Computed values

r²SCAN gives Mn4GeBi (space group P4/nmm) a density of 7.66 g/cm³, an energy above competing phases of 80 meV/atom, a cohesive energy of 3.22 eV/atom and a states at Fermi level of 0.64 per eV per atom.

r²SCAN predicts that CaSi2B2O8 (space group Pnma) has a density of 2.99 g/cm³, an energy above competing phases of -13 meV/atom and a cohesive energy of 6.57 eV/atom. Experimentally, it has a density of 3 g/cm³ (danburite, 298 K).

r²SCAN predicts that Sr9Lu3ScGa2O18 (space group P-3) has a density of 6.33 g/cm³, an energy above competing phases of 25 meV/atom and a cohesive energy of 5.86 eV/atom.

r²SCAN gives B3AsP2 (space group Cmc21) a density of 3.81 g/cm³, an energy above competing phases of 25 meV/atom and a cohesive energy of 5.03 eV/atom.

r2SCAN+rVV10 gives ordered Mg0.75Hg0.25Te (space group I-42m) a density of 4.83 g/cm³, an energy above competing phases of 10 meV/atom and a cohesive energy of 2.83 eV/atom.

r²SCAN gives V3W13SnSb (space group I4mm) a density of 15.59 g/cm³, an energy above competing phases of 60 meV/atom, a cohesive energy of 6.88 eV/atom and a states at Fermi level of 0.40 per eV per atom.

r²SCAN gives AgHgCdGaS4 (space group Pc) a density of 5.44 g/cm³, an energy above competing phases of 9 meV/atom and a cohesive energy of 2.95 eV/atom.

r²SCAN predicts that RbTl3Ca8CoTa10NbO39 (space group P1) has a density of 6.70 g/cm³ and a cohesive energy of 6.54 eV/atom.

r²SCAN predicts that Co2Rh (space group C2/m) has a density of 10.13 g/cm³, an energy above competing phases of 10 meV/atom, a cohesive energy of 4.98 eV/atom and a states at Fermi level of 0.78 per eV per atom.

r2SCAN+rVV10 predicts that NaLa3GeTe3 (space group I4132) has a density of 5.61 g/cm³, an energy above competing phases of 7 meV/atom and a cohesive energy of 4.75 eV/atom.

r2SCAN+rVV10 predicts that Mn4(OH)9F7·H2O (space group P1) has a density of 2.87 g/cm³, an energy above competing phases of 50 meV/atom and a cohesive energy of 4.03 eV/atom.

r2SCAN+rVV10 gives K4BaY6S12 (space group C2/m) a density of 3.28 g/cm³, an energy above competing phases of 34 meV/atom and a cohesive energy of 5.26 eV/atom.

r2SCAN+rVV10 gives ZnTe2 (space group P-421m) a density of 5.65 g/cm³, an energy above competing phases of 68 meV/atom and a cohesive energy of 2.50 eV/atom.

r²SCAN predicts that Dy2O3 (space group C2/m) has a density of 9.06 g/cm³. In experiments on Dy2O3 (Ia-3), the density is 8.16 g/cm³.

r²SCAN gives K3Pd8Hg (space group R-3m) a density of 8.08 g/cm³, a cohesive energy of 3.05 eV/atom and a states at Fermi level of 0.745 per eV per atom.

r²SCAN predicts that In5Al3(BO3)8 (space group R-3) has a density of 4.94 g/cm³, an energy above competing phases of 15 meV/atom and a cohesive energy of 6.02 eV/atom.

GGA-PBEsol gives IrPb (space group P63/mmc) a density of 16.01 g/cm³, an energy above competing phases of 303 meV/atom and a states at Fermi level of 0.48 per eV per atom.

r2SCAN+rVV10 gives Y5CdSi6Te18 (space group P321) a density of 5.11 g/cm³, an energy above competing phases of 32 meV/atom, a cohesive energy of 4.00 eV/atom and a states at Fermi level of 0.38 per eV per atom.

r²SCAN gives Sc2Zr3Hg4B8 (space group R-3m) a density of 8.89 g/cm³, a cohesive energy of 5.26 eV/atom and a states at Fermi level of 0.208 per eV per atom.

r²SCAN predicts that C15 CuBe2 has a density of 5.12 g/cm³, an energy above competing phases of -31 meV/atom, a cohesive energy of 3.98 eV/atom and a states at Fermi level of 0.14 per eV per atom.

r²SCAN gives WPt10Au4 (space group C2/m) a density of 20.43 g/cm³, an energy above competing phases of 61 meV/atom, a cohesive energy of 5.29 eV/atom and a states at Fermi level of 0.73 per eV per atom.

r²SCAN predicts that BaLaAlTiO6 (space group P42/mmc) has a density of 6.29 g/cm³, an energy above competing phases of 30 meV/atom and a cohesive energy of 6.60 eV/atom.

r²SCAN predicts that cubic SrCrO3 has a density of 5.63 g/cm³, an energy above competing phases of 23 meV/atom, a cohesive energy of 5.44 eV/atom and a states at Fermi level of 0.45 per eV per atom.

r²SCAN gives YCuZr2O6 (space group R-3m) a density of 5.53 g/cm³, an energy above competing phases of 98 meV/atom and a cohesive energy of 6.85 eV/atom.

r²SCAN gives Ti4Ag4SiC2 (space group P63/mmc) (no spin) a density of 6.96 g/cm³, a cohesive energy of 5.06 eV/atom and a states at Fermi level of 0.395 per eV per atom.

r2SCAN+rVV10 gives Sn2GeO6 (space group P21/c) a density of 6.86 g/cm³, an energy above competing phases of 42 meV/atom and a cohesive energy of 4.97 eV/atom.

r2SCAN+U predicts that TlBa4Mo5O20 (space group I-4) (no spin) has a density of 5.28 g/cm³.

r²SCAN predicts that LaZr4Ru3Sn (space group P4/nmm) has a density of 7.95 g/cm³, an energy above competing phases of 25 meV/atom, a cohesive energy of 6.11 eV/atom and a states at Fermi level of 0.38 per eV per atom.

r2SCAN+U predicts that WMo2O6 (space group P42/mnm) has a density of 7.33 g/cm³ and an energy above competing phases of -13 meV/atom.

r²SCAN predicts that Sc5Zr10HgB28Bi (space group P3m1) has a density of 6.12 g/cm³, an energy above competing phases of 34 meV/atom, a cohesive energy of 6.59 eV/atom and a states at Fermi level of 0.18 per eV per atom.

r²SCAN predicts that Mg2In2N3 (space group P-3m1) has a density of 5.55 g/cm³ and a cohesive energy of 3.65 eV/atom.

r2SCAN+rVV10 gives rock salt ScS a density of 3.65 g/cm³, an energy above competing phases of 14 meV/atom, a cohesive energy of 5.80 eV/atom and a states at Fermi level of 0.50 per eV per atom. When ScS (Fm-3m) is measured, the density is 3.59 g/cm³ (pycnometry).